* Sb4O2S2TeSe [Cm, No. 8], uniaxially strained by +2% along [010]: PET-OMat-S+D3(BJ) (machine-learned potential) volume 23.2 Å³/atom
* BaSrPdGa [R3m, No. 160], pressure: 2 GPa: HSE06 (remark: without LO-TO splitting) highest-frequency Γ mode without LO–TO splitting 180 1/cm